Calculated properties

BEEF-vdW, on RPBE's structures run on Cu3AsTe4 (I-42m), (112) surface, slab: large finished: adsorption energy of H by BEEF-vdW = -0.09 eV, adsorption energy of CO by BEEF-vdW = -0.62 eV, adsorption energy of H less that of CO by BEEF-vdW = 0.53 eV